Within r²SCAN+rVV10, AsAuBi2Th4 (space group P4/mmm, tetragonal) is found to have a magnetic moment of 0.00 μB per atom. Within r2SCAN, Be4LiN3 (space group P2_1, monoclinic) is found to have a bulk elastic modulus of 156 GPa. Within r²SCAN+rVV10, NiS3TeV (space group P4mm, tetragonal) is found to have a magnetic moment of 0.15 μB per atom. MgMnFeS3 (space group Pnma) was studied in r²SCAN+rVV10, where its magnetic moment equals 0.00 μB per atom.